[r2SCAN+rVV10] La4Ti3O12 [R-3], Mo atom occupying a Ti lattice site (site 2 of 2), 1 in 6: substitution energy = 4.63 eV
[hybrid DFT (HSE06)] (101) BaPt2Al2 surface [I4/mmm], 8.0 Å film: WF = 4.04 eV
[DFT-PBEsol] (111) Hf3Si surface [Pm-3m], 7.3 Å film: electronic DOS in a window of about ±0.2 eV centered on the Fermi energy = 1.212 states/eV per atom
[DFT-PBEsol] LaO3 [Cmcm]: average volume per atom = 13.1 A^3/atom
[DFT (r2SCAN)] TiPt5 [Cmmm]: cell parameter a = 3.879 Å, lattice parameter b = 11.81 Å, cell parameter along the c axis = 3.967 Å, theoretical density = 18.70 g/cm3, average nearest-neighbour interatomic distance = 2.718 Å, shortest interatomic distance d_min = 2.695 Å
[DFT-PBEsol] (100) Ni3Ge surface [I4/mmm], 7.2 Å film: surface energy γ = 2.15 J m-2
[DFT-PBEsol] (010) Sc4N2Se3 surface [C2/m], 7.3 Å film: theoretical E_g (direct) = 1.441 eV
[hybrid DFT (HSE06)] Y3CuAl3 [P-1], neutral Cu vacancy, 28-atom cell, from the pure elements (remark: doubtful: it includes the strain energy of another functional's geometry): formation energy = 1.89 eV